DFT results

Sc3Co2In4 (#174), iron at the cobalt position (Fe_Co) (6-fold site), 1 of 6 replaced; HSE06; average DOS within approximately ±0.4 eV of the Fermi level: 0.283 states/eV per atom; spin polarisation near the Fermi level: 2.09 %; net magnetic moment of the simulation cell (spin only): 5.393 μ_B; maximum local spin moment: 2.966 μ_B
AlTaSe3S (#12); rev-vdW-DF2; heat of formation: -0.8 eV/atom
MnFe3Co (#44), (110) surface, thickness t = 4.0 Å; MEAM (force field); E_surf: 1.9 J/m^2
Ca4PdN2 (Cmcm), Sc substituting for Ca (4-fold site), 1 in 16; r2SCAN; energy of substitution: -0.6 eV